Simulation summary

compound  space group  system  theory  remark  emission FWHM at 0 K for hole capture in charge state +1 [eV]
monoclinic hafnium oxide  P21/c  C–H defect pair (C_O–H_i), O site with 3 Hf ligands, mean bond length 2.08 Å, net spin moment 1 μB when the charge is +2 and 0 μB when it is +1  HSE06  it has rearranged away from the named sites; one charge is never the lowest (negative U); the host also self-traps holes; such values missed their lab check  0.54